First-principles data

| crystal | system | method | remark | lower limit of log10 of the uptake rate on TiN(100) over that on SiO2 at 250 °C | log10 of the TiN(100)/SiO2 uptake rate ratio, upper limit, at 250 °C |
|---|---|---|---|---|---|
| bare TiN(100) versus amorphous SiO2 with 4.1 OH per nm² | initial uptake of MoCl5 after the inhibitor acetic acid (100 Pa; a full layer wherever it stays), precursor at 10 Pa | transition-state theory on r2SCAN+rVV10 (no better than guessing on published processes) | this method missed its lab check on sticking probabilities; first steps on ideal surfaces, not a film's selectivity; one patch of a glass that a learned potential made; the limits are for a further step that takes 1 s or no time; the slab has a lower form; this approach missed its lab check on selectivity; uptake on TiN(100) is rough | 11.1 | 17.7 |